Simulation summary

Compound & Symmetry & System & Method & Remark & Result \\
\hline
TiN(111) surface with every next-layer N site occupied by NH & - & reaction N-TiCl3* + N2H4 → N-TiCl2(NHNH2)* + HCl (co-reactant's ligand exchange; following N-H* + TiCl4 → N-TiCl3* + HCl; the grafted Ti is bonded to one N and two NH of the surface), in-plane supercell area 0.93 nm² & r2SCAN+rVV10 & - & ZPE(TS) − ZPE(adsorbed state) -0.17 eV; zero-point energy correction to the transition-state energy relative to the separated reactants -0.10 eV; zero-point energy correction to the adsorption energy before reaction 0.07 eV; ZPE(separated products) − ZPE(separated reactants) -0.13 eV \\
monoclinic HfO₂ & P2₁/c, #14 & complex formed by hafnium-site zirconium and a native oxygen interstitial, charge -1, spin 1/2, about C1 symmetry, nucleus: O with 2 O at 2.03 to 2.31 Å, 2 Hf at 2.10 to 2.18 Å and 1 Zr at 2.35 Å, part of the defect and with the most spin & r2SCAN on HSE06 geometries & this charge is never the stable one & eQV_zz/h at the ¹⁷O nucleus -8.15 MHz; Voronoi atomic spin population ρ 0.570 electrons \\
GaP & - & complex formed by phosphorus-site tellurium and a vacancy on the gallium sublattice, charge +1, spin 3/2, about C3v symmetry, nucleus: P with 4 Ga at 2.35 to 2.38 Å, 6.68 Å from the atom with the most spin, mean of 3 alike & HSE06 & the ground state is unsure; the isotropic part lacks core polarization & ³¹P HFC Axx (principal value of smallest magnitude) 3.17 MHz; median-magnitude eigenvalue of A(³¹P) 3.32 MHz; ³¹P HFC Azz (principal value of largest magnitude) 7.95 MHz \\
chlorinated rutile TiO2(110), with 2.6 terminal Cl and 2.6 bridging Cl per nm² & - & O atom (bonded to H and C, and to Ti of the surface; donating an H bond to Cl) of intact adsorbed MeOH, 0.87 nm⁻² coverage & HSE06 ΔSCF on r2SCAN+rVV10 geometries & not checked against measurements & O 1s BE shift from O bonded to H and C in methanol vapor 0.32 eV \\
NbC & Fm-3m & O migration by the interstitial mechanism, at rest O takes a site of C and pushes that atom out & r2SCAN + harmonic transition-state theory & not checked against measurements; most of the impurity would be trapped at vacancies, so a measured diffusivity would be lower; reaching this path from the most stable site may cost more & log₁₀ D (D in m²/s) at 100 °C -26.8; log₁₀ D (D in m²/s) at 400 °C -18.5; log₁₀ D (D in m²/s) at 800 °C -14.6; effective activation energy of diffusivity, −kB d(ln D)/d(1/T), at 400 °C 1.38 eV; log10 of the diffusion pre-exponential factor D0 (m²/s) at 400 °C -8.1 \\
Ru(0001), with a quarter layer of O in hcp hollows (2×2) & - & W atom (bonded to O and 4 Cl, and to O of the surface) of intact adsorbed WOCl4, coverage 0.99 per nm² & RPBE ΔSCF on r2SCAN+rVV10 geometries & its lab check passed, but had no case like this; its calibration, in a metal, may not carry over; at best metastable, as a reacted form is lower; less sure for a transition metal in a compound & W 4f7/2 BE (vs. EF, one-point calibration to experiment) 33.17 eV \\
fluorinated w-ZnO(101̄0), 11.9 F nm⁻² & - & surface Zn atom (bonded to 2 F and 2 O, and to O of the adsorbate; 1.0 Å below the adsorbate-free surface's top heavy atom) beside reacted hexafluoroacetylacetone (enol) (split into C5HF6O2 (on Zn) and H (on O)), 0.75 nm⁻² coverage & r2SCAN on r2SCAN+rVV10 geometries & the surface is metastable, as it has a lower form; other products may be lower & Bader charge on Zn in the ground state 1.43 e; Bader charge on core-ionised Zn, counting the hole's positive charge 2.02 e \\
GaAs & F-43m & Ni on Ga's site at the Ga core of the 90° Shockley partial, Burgers vector 1/6⟨112⟩, line along ⟨110⟩, glide plane (111), core structure: glide set, with the double-period reconstruction, one defect per 16.0 Å of line & HSE06 on r2SCAN geometries & the same calculation in r2SCAN missed its lab check in Si & Eb to the dislocation (Eb > 0 attractive), EF − E_VBM = 0.45 eV 1.08 eV; Eb to the dislocation (Eb > 0 attractive), EF − E_VBM = 1.19 eV 0.06 eV \\
Mg solute at the Σ9(114)[11̄0] STGB in bcc W & - & most compressed W substitutional site, solute coverage 1/0.85 nm⁻² & r2SCAN & this method missed its lab check & segregation energy relative to a substitutional site in bulk W (negative = favorable segregation) -0.04 eV \\
amorphous In-Ga-Zn oxide (In:Ga:Zn = 1:4:1) & - & O atom (bonded to 2 Ga and 1 Zn at 1.82 to 1.94 Å), defect-free, quenched sample 6 & r2SCAN & such values missed their lab check; a learned potential made the glass & C_Q(¹⁷O) 5.51 MHz; EFG asymmetry parameter η 0.36 \\
C-type Y₂O₃ & - & yttrium-site zinc, charge +2, spin 3/2, on the Y site with 6 O at a mean 2.28 Å, about C3 symmetry, nucleus: Zn with 3 O at 1.94 Å, part of the defect, 2.91 Å from the atom with the most spin & PBEsol on HSE06 geometries & a lower, rearranged state exists; the ground state is unsure & ⁶⁷Zn quadrupolar coupling constant CQ 56.9 MHz; Voronoi atomic spin population ρ 0.000 electrons \\
gas-phase dissociative ionization e⁻ + Cr(C2Me2)(CO)4 → Cr(CO)4 + MeC≡CMe⁺ + 2 e⁻ & - & C2Me2: 2-butyne & PBE0-D3(BJ)//ωB97X-D3(BJ) & not checked against measurements & thermochemical threshold Eth(0 K) 11.24 eV \\
additional molybdenum atom in the amorphous SrTiO₃ matrix & - & charge state +4, averaged over cells & DD-PBE0 on r2SCAN geometries & not checked against measurements; a learned potential made the glass; a saddle is unconfirmed; a lower path may be missing & barrier to diffuse 10 Å from its lowest-energy site 5.51 eV \\
CH₃CH₂CH adsorbate on Mo₅Si₃(110), Si-terminated & - & - & r2SCAN+rVV10//rev-vdW-DF2 & the same calculation in rev-vdW-DF2 missed its lab check & E_form using CH₄ gas and H₂ gas as references 1.90 eV \\
single Ti adatom on Ti(0001) under 3% biaxial compressive strain & - & - & transition-state theory on RPBE & not checked against measurements; the clean slab's structure differs between functionals; the prefactor is assumed, and may be tenfold off; only a scale, as the barrier is under 3 kT & surface-diffusion hop rate per path, lowest-barrier direction, 250 °C 6.5e+11 s⁻¹; surface-diffusion hop rate per path, lowest-barrier direction, 400 °C 1.6e+12 s⁻¹ \\
indium gallium oxide (amorphous, 1 In per 2 Ga) & - & O atom (bonded to 3 In and 1 Ga; 3.03 Å from the defect) at an O vacancy (charge +2; the missing O was bonded to 2 In and 1 Ga; nearest metals Ga at 2.2 Å, In at 2.5 Å, Ga at 2.5 Å, In at 2.9 Å and In at 3.5 Å) & r2SCAN & not checked against measurements; a learned potential made the glass; without the cell's charged background, about 0.2 eV higher per unit of positive charge; with the core hole its sign may differ & initial-state O 1s binding energy relative to the average for oxygen in the defect-free film 0.23 eV; initial-state ΔBE(O 1s) vs. the same atom without the defect -0.21 eV \\
gallium zinc oxide (amorphous, 2 Ga per 1 Zn) & - & Zn atom (bonded to 4 O; 3.42 Å from the defect) at interstitial H (charge -1; as a hydroxyl; nearest metals Ga at 2.4 Å, Ga at 2.5 Å, Ga at 2.6 Å, Ga at 2.8 Å and Zn at 3.0 Å) & r2SCAN & such values missed their lab check; a learned potential made the glass; metals trap two of the electrons; includes a lasting rearrangement of the glass & electric quadrupole interaction constant C_Q(⁶⁷Zn) 24.3 MHz; EFG asymmetry parameter η 0.31 \\
transition state for P penetration into the Pd(111) surface & - & 1.7 phosphorus atoms nm⁻², on the path linking the energetically preferred surface and subsurface (to 2.15 Å depth) positions & rev-vdW-DF2 & - & height of P relative to the top atomic plane of the clean surface 1.12 Å; distance between P and the closest Pd atom 2.12 Å; P Bader charge 0.45 e \\
SiC & P6₃mc, #186 & Ta_Si at the Si core of the basal-plane 90° Shockley partial dislocation, 4H polytype, Burgers vector 1/3⟨1-100⟩, line along ⟨11-20⟩, glide plane (0001), core structure: glide set, with the single-period reconstruction, one defect per 12.3 Å of line & r2SCAN & - & nearest-neighbor distance of Ta at the dislocation core, charge state +1 2.03 Å; Löwdin atomic charge of Ta at the dislocation core (defect charge state +1) 1.28 e; distance of the lowest-energy site from the dislocation core centre, charge state +1 2.4 Å; excess Voronoi volume, in the undecorated dislocation core, of the lowest-energy site for defect charge +1 6.2 % \\
0°-aligned GaS bilayer with one layer shifting laterally from AbbA BccB to AbbA CaaC registry & - & under a normal load of 2 GPa, stacking sequence read from the bottom, uppercase = anion & LDA & the same calculation in r2SCAN+rVV10 missed its lab check & Frenkel–Kontorova soliton width for a shear wall 2.89 nm \\
interfacial N dangling bond backed by two Si and one Ga, with F added, in Si₃N₄ on the polar faces of Al₀.₂₅Ga₀.₇₅N & - & a-Si₃N₄, 1.4 Å from interface 1 on metal-polar Al₀.₂₅Ga₀.₇₅N(0001) & HISS & one site in one model; the site was built around H, so may be tight; a lower structure may be missing; the passivant doesn't stay bonded at the defect; the defect moves or rebonds away from this site; not checked against measurements & Eb(F) at constant q = -1 (vs. free F atom, Eb > 0 means bound) 1.96 eV; E_bind(F) (isolated-atom reference, exothermic positive, EF at midgap of Al₀.₂₅Ga₀.₇₅N) 1.96 eV; binding energy relative to an isolated F atom with the Fermi level at the conduction band minimum of Al₀.₂₅Ga₀.₇₅N (positive = bound) 3.24 eV \\
homogeneous gas-phase protolytic reaction between W(CH₃)₆ and HCOOH producing W(HCOO)(CH₃)₅ and CH₄ & - & - & PBE0-D3(BJ)//ωB97X-D3(BJ) & the same calculation in ωB97M-V missed its lab check on activation energies & enthalpy barrier at 298 K with respect to the free reactants on the singlet potential energy surface 13.8 kJ mol⁻¹ \\
clean Co(0001) & - & reaction NH3 → NH2* + H* (dissociative adsorption), in-plane supercell area 0.84 nm² & r2SCAN+rVV10 & this method missed its lab check on barriers & activation barrier relative to the adsorbed state 1.07 eV; transition-state energy relative to the separated reactants 0.10 eV; ΔE‡_rev 1.04 eV \\
amorphous oxide with a metal composition of In:Ga:Zn = 1:3:6 & - & O atom (bonded to 2 Ga and 1 Zn; 3.94 Å from the defect) at interstitial H (charge +1; as a hydroxyl; nearest metals Ga at 2.4 Å, Ga at 2.5 Å, Zn at 2.6 Å, Zn at 2.7 Å and Ga at 2.9 Å) & r2SCAN & such values missed their lab check; a learned potential made the glass & C_Q(¹⁷O) 5.12 MHz; EFG asymmetry parameter η 0.51 \\
gallium zinc oxide (amorphous, 1 Ga per 5 Zn) & - & Zn atom (neighbours O at 1.97, 1.97 and 2.03 Å; H at 1.61 Å; nearest metal Zn at 2.76 Å; 1.61 Å from the defect) at interstitial H (charge -1; as H on metal; nearest metals Zn at 1.6 Å, Zn at 1.7 Å, Ga at 3.3 Å, Zn at 3.4 Å and Zn at 3.5 Å) & LAK ΔSCF on r2SCAN geometries & not checked against measurements; a learned potential made the glass; usually not the lowest form at this charge; includes a lasting rearrangement of the glass; without the cell's charged background, about 0.2 eV higher per unit of positive charge & EB(Zn 2p) − ⟨EB(Zn 2p, defect-free film)⟩ 0.04 eV \\
SiO2 on Si0.5Ge0.5(001) strained to Si & - & Si dangling bond (backed by two Si and one Ge, a centre of the Pb family) near the interface, 0.9 Å into the Si0.5Ge0.5 from interface 1, total charge 0, reaction: Si• + HCl → Si-Cl + H & r2SCAN+rVV10 & one path at one site in one model; the released atom ends up bonded, not free; the products have a lower arrangement; not checked against measurements & ΔEFS vs. DB⁰ + HCl(g) -0.31 eV \\
oxygen vacancy in 10:1:1 amorphous In-Ga-Zn oxide (In:Ga:Zn cation ratio) & - & Fermi energy at EC, chemical potential set by ½O₂ & HISS & a learned potential made the glass; not checked against measurements & standard deviation over samples of the lowest formation energy plus long-range migration barrier, charge +2 0.21 eV \\
an O vacancy with added 2 F near the interface of amorphous La2O3 on amorphous SiO2 & - & 0.5 Å into the amorphous La2O3 from interface 1 & HSE06 & one site in one model; a nearby site is lower; a lower state of another sort isn't counted; a lower structure may be missing; not checked against measurements & binding energy of 2 F atoms relative to separate interstitials 4.8 Å into amorphous SiO₂ (positive if bound), Fermi level at the amorphous La₂O₃ valence-band edge 6.62 eV \\
GaSb & F4̄3m, #216 & knocked-on antimony atom, single 13.1 eV recoil event, 4 Ga nearest neighbours, 144-atom supercell at 0 K, initial velocity ~3° from [100] and 52° from the vector to one of those neighbours, aimed to miss the Ga atom 4.7 Å ahead by 2.0 Å & r2SCAN molecular dynamics & the atoms were still rearranging at a trajectory's end & residual Ga vacancy count 0.00; residual Sb vacancy count 0.00; total number of atoms left in interstitial, off-lattice or antisite positions 2; number of replacement atoms (excluding antisites) 1; final displacement of the primary knock-on atom 2.4 Å \\
NbAs & I4₁md, #109 & free-standing (112) slab, 0.68 nm thick,, asymmetric slab of 6 atomic layers, ordered N adlayer (3.2 atoms/nm²) on the Nb-terminated top surface & r2SCAN & not checked against measurements; magnetic here, unlike the bulk, perhaps spuriously & adsorption energy per N atom relative to ½ N₂ (negative = bound, no ZPE) -1.15 eV \\
Nb substituting for Hf in amorphous Hf₄₁Si₁₁N₄₈ & - & site average & PBEsol on r2SCAN geometries & not checked against measurements; a learned potential made the glass; the electronic state varies in some hops; sites were chosen for an easy hop of the host's atom & hopping barrier to a neighbouring vacant Hf site 1.76 eV; activation energy of the vacancy hop relative to that of Hf itself (difference in barriers minus vacancy binding) 0.22 eV \\
Ta & Im3̄m, #229 & palladium substitutional & RPBE on r2SCAN geometries & not checked against measurements & dissolution energy of Pd, referenced to bulk Pd -0.73 eV \\